DFT results

Within rev-vdW-DF2, an ordered monolayer of the carboxylic acid C3H6O2 (R-COOH → RCOO* + H*, R = ethyl, H* on a surface anion) on pristine (110) surface of rutile SnO2 (grafting density 3.11 molecules/nm², 2 per simulation cell) (remark: this kind of calculation missed its lab check; sensitive to the slab's thickness; such changes were mostly too negative) is found to have a coating-induced vacuum level shift without band bending of -1.95 eV.
the anation of [ZnI(H2O)5]⁺ by I⁻ to form [ZnI2(H2O)2] + 3 H2O in aqueous medium was studied in r2SCAN-D4/SMD//B3LYP-D4 with no outer waters (remark: the same calculation in ωB97M-V/SMD missed its lab check; the method's mean absolute error on like measurements is 10.1 log units), where its log10 of the association constant at 25 °C equals 5.9.